First-principles data

ZrTiAg8 [C2/m] was studied in r²SCAN+D3(BJ), where its calculated E_gap equals 0.0 eV.

Within PBEsol, Au₂Cu₂SbSn(100) [I4mm] (4.2 Å slab) is found to have a specific surface energy of 0.8 J/m^2.

ZrNiSi [I4/mmm] was studied in r²SCAN, where its density of states within about 0.2 eV of the Fermi energy equals 0.641 states/eV per atom.

Lu substituting for Sc (site 3 of 3) in Y2Sc3In2N7 [R3m] (1 in 9) was studied in r²SCAN+SOC (remark: doubtful: it includes the strain energy of another functional's geometry), where its substitution energy E_sub equals 0.1 eV.

Within AM05, Hf3TiN [Pm-3m] is found to have a mean atomic volume of 17 Å^3/atom.

Rh₂Sn(110) [Pnma] (10.0 Å slab) was studied in BEEF-vdW, where its work function φ equals 4.7 eV.

Within r²SCAN+rVV10, a Bi(Pb) center in Mg₂MnO₆Pb [R3] (1/4 substitution) is found to have a calculated maximum bandgap in the neighbourhood of the Fermi energy of 0.540 eV and a calculated E_gap (HOMO-LUMO) of 0.223 eV.

Within HSE06, AsCdGeP [Cc] is found to have a lattice parameter a of 8.306 Å, a lattice parameter b of 8.308 Å, a lattice parameter c of 6.877 Å, a crystal density of 5.064 g/cc, a mean nearest-neighbour (NN) spacing of 2.421 Å and a conventional unit cell angle β of 126.5 degrees.

A V(Te)⁰ center (site 3 of 3) in ordered PbCd₃Se₂.₅Te₁.₅ [P1] (calculated in a cell of 32 atoms) was studied in HSE06, where its calculated maximum bandgap in the neighbourhood of the Fermi energy equals 1.608 eV and its calculated E_gap (HOMO-LUMO) equals 1.608 eV.

A Nᵢ⁰ center in PdZn₃ [C2/m] (calculated in a cell of 32 atoms) was studied in r²SCAN+rVV10, where its density of states within about 0.4 eV of the Fermi energy equals 0.254 states/eV per atom.

Within PBEsol, Ag₂BeSe₂SiTe₂ [C2] is found to have an incompressibility of 57 GPa.

Within TASK, a (11-20)-oriented film of BRbS₂ (thickness of about 8 Å, with substitution of the outermost Rb by Cs) (remark: doubtful) is found to have a calculated E_gap of 3.6 eV.

Within r²SCAN+SOC, HfRhSi [Pnma] is found to have a mean atomic volume of 16 Å^3/atom.

Within PBEsol, a V(N)⁰ center (next to 3 Sc and 3 Ti) in N₈Sc₅Ti₃ [R-3m] (32-atom cell, chemical potentials of the pure elements) is found to have a ΔEf of 3.6 eV.

Bi₄Ni(100) [P4/nbm] (9.7 Å slab) was studied in PBEsol, where its specific surface energy equals 0.5 J/m^2.

Within LDA, AlBN₂(010) [Pc] (16.9 Å slab) is found to have an electron affinity of 2.6 eV.

KMgSbBr5Cl [P1] was studied in PBEsol, where its total (electronic + ionic) dielectric constant equals 9.

A neutral W-on-Cu antisite (site 1 of 2) in WPd5Cu4 [P4/mmm] (40-atom cell, from the pure elements) was studied in BEEF-vdW (remark: doubtful: it includes the strain energy of another functional's geometry), where its ΔEf equals 1.2 eV.

A Pb(Li) center (site 1 of 2) in hexagonal lithium peroxide (1/36 substitution) was studied in r²SCAN, where its lattice parameter a equals 3.139 Å, its lattice parameter c equals 7.926 Å, its mean distance between the dopant and its 6 nearest neighbours equals 2.354 Å and its volumetric strain based on volume per atom equals 6.160 %.

Within PBEsol, Mn substituting for Fe in Ti2FeAl3 [P63/mmc] (25% Mn) (remark: doubtful) is found to have a density of states within about 0.4 eV of the Fermi energy of 0.974 states/eV per atom.

Within optB88-vdW, an Y(Sr) center in Ba₃Sb₃Sr₂ [P6₃/mcm] (1/12 substitution) is found to have a density of states within about 0.4 eV of the Fermi energy of 0.450 states/eV per atom.

Within HSE06, O₆PoPtSr(11-20) [P312] (10.8 Å slab) is found to have an ionisation energy of 6.8 eV.

GaIn₂N₃ [P-3m1] was studied in PET-OMAD-S (machine-learned potential), where its mean atomic volume equals 12 Å^3/atom.

A two-dimensional (2D) nanosheet of S₅TeZr₃ [P31m] (3 monolayers) was studied in HSE06+D3, where its ionisation energy equals 6.4 eV.

Within PBEsol, a Mo(Ta)⁰ center in Mo₃TaW₄ [Pmmm] (calculated in a cell of 32 atoms) is found to have a density of states within about 0.4 eV of the Fermi energy of 0.474 states/eV per atom.

Within HSE06, F₅SrY [C2/c] is found to have a calculated maximum bandgap in the neighbourhood of the Fermi energy of 9.461 eV and a calculated E_gap (HOMO-LUMO) of 9.461 eV.

Within HISS, the (010) surface of AgAuS2 [C2/m] (3.6 Å film) is found to have a density of states within about 0.2 eV of the Fermi energy of 0.520 states/eV per atom.

A Hf(Zr) center (8-fold site) in Ir₃Zr₅ [P6₃/mcm] (1/20 substitution) was studied in BLYP (remark: doubtful: it includes the strain energy of another functional's geometry), where its substitution energy E_sub equals -0.1 eV.

Within r²SCAN+rVV10, a Te(Ge)⁰ center (site 2 of 3) in ordered Sn₀.₄Ge₀.₆Se₀.₂Te₀.₈ [Cm] (calculated in a cell of 30 atoms) is found to have an average outward displacement of the defect's nearest neighbors of 0.214 Å and a displacement d_max of the most displaced host atom of 0.439 Å.

Within PBEsol, MoNb₂V(110) [F-43m] (6.7 Å slab) is found to have a work function φ of 4.7 eV.

Ag₂GaSc₄Zn(11-20) [R-3m] (9.5 Å slab) was studied in r²SCAN+SOC, where its work function φ equals 3.8 eV.

Within SevenNet-0 (machine-learned potential), AgHgRbSe₂ [C2/m] (remark: doubtful: it relaxed to a cell whose proportions differ from the given one's by over 8%) is found to have a softest optical mode frequency at q = 0 (negative if unstable) of 19.13 cm⁻¹.